First-principles data

With r2SCAN meta-GGA, we obtain for hexagonal Ca5O6Zn (P-6m2) (-1.5% biaxial strain in the (0001) plane) a volume per atom of 15.4 Å³ per atom.

Calculations on Al3V3N8 (Pm) with GGA-PBEsol yield a volume per atom of 11.7 Å³ per atom.